Crystal; Symmetry; Method; Remark; Formation energy from the elements [eV per atom]
TiAs2O6Cl2; P-3; SevenNet-l3i5+D3(BJ) (machine-learned potential); -; -1.55
YLaK2Te4; P2/m; vdW-DF-cx; -; -1.52
TiMg; P-6m2; PBEsol; -; 0.07
Zr3C; Immm; LDA; doubtful: it includes the strain energy of another functional's geometry; -0.40
Ga4Au4Sc2YLa; C2/m; HSE06; -; -0.86
Cs2BaZn2Se3S; Cm; r2SCAN+rVV10; -; -1.42
CuSb2; Pnnm; revTPSS; -; 0.07
BAl2P2As; P3m1; r2SCAN; -; -0.30